Calculated properties

Within r2SCAN, MoPt6Ag [P4/mmm] is found to have a sizes of spin moments (with spin-orbit coupling, Mo) of 0.19 μB. Within r2SCAN, Ce2O2Te [I4/mmm] is found to have a sizes of spin moments (with spin-orbit coupling, Ce) of 0.91 μB and a net spin moment (with spin-orbit coupling) of 1.98 μB per formula unit. Fe6Ni5Pt [Cmmm] was studied in r2SCAN, where its sizes of spin moments (with spin-orbit coupling, Fe) equals 2.99 μB, its sizes of spin moments (with spin-orbit coupling, Ni) equals 0.78 μB, its sizes of spin moments (with spin-orbit coupling, Pt) equals 0.36 μB and its net spin moment (with spin-orbit coupling) equals 21.11 μB per formula unit. Rb3Na2PuF9 [P-3m1] was studied in r2SCAN, where its sizes of spin moments (with spin-orbit coupling, Pu) equals 3.34 μB and its net spin moment (with spin-orbit coupling) equals 3.84 μB per formula unit. HfCoNiSn [F-43m] was studied in r2SCAN, where its sizes of spin moments (with spin-orbit coupling, Co) equals 1.41 μB and its sizes of spin moments (with spin-orbit coupling, Ni) equals 0.15 μB. Cs2KNpCl6 [R-3m] was studied in r2SCAN+rVV10, where its sizes of spin moments (with spin-orbit coupling, Np) equals 3.53 μB and its net spin moment (with spin-orbit coupling) equals 3.88 μB per formula unit. Co3Ir5 [C2/c] was studied in r2SCAN, where its sizes of spin moments (with spin-orbit coupling, Co) equals 2.03 μB and its net spin moment (with spin-orbit coupling) equals 7.40 μB per formula unit. PaSnCl6 [R-3] was studied in r2SCAN+rVV10, where its sizes of spin moments (with spin-orbit coupling, Pa) equals 0.86 μB and its net spin moment (with spin-orbit coupling) equals 0.93 μB per formula unit. C10H8N4O14SYb2 [C2/c] was studied in r2SCAN+rVV10, where its sizes of spin moments (with spin-orbit coupling, Yb) equals 0.86 μB and its net spin moment (with spin-orbit coupling) equals 1.83 μB per formula unit. Within r2SCAN+U, Cs3Np2Cl9 [R-3c] is found to have a sizes of spin moments (with spin-orbit coupling, Np) of 3.51 μB. Within r2SCAN, CaAmO(BO3) [Pnma] is found to have a sizes of spin moments (with spin-orbit coupling, Am) of 5.17 μB and a net spin moment (with spin-orbit coupling) of 5.84 μB per formula unit. Ti4TaPt5 [P4/mmm] was studied in r2SCAN, where its sizes of spin moments (with spin-orbit coupling, Ti) equals 0.59 μB. Ni2Pt3Zn4 [C2/m] was studied in r2SCAN, where its sizes of spin moments (with spin-orbit coupling, Ni) equals 0.18 μB. Rb4InNp3S8 [R-3m] was studied in r2SCAN+rVV10, where its sizes of spin moments (with spin-orbit coupling, Np) equals 3.46 μB and its net spin moment (with spin-orbit coupling) equals 11.58 μB per formula unit. KHgPuSe3 [Cmcm] was studied in r2SCAN+rVV10, where its sizes of spin moments (with spin-orbit coupling, Pu) equals 4.69 μB and its net spin moment (with spin-orbit coupling) equals 4.86 μB per formula unit. SnTcBr6 [C2/m] was studied in r2SCAN+rVV10, where its sizes of spin moments (with spin-orbit coupling, Tc) equals 2.08 μB.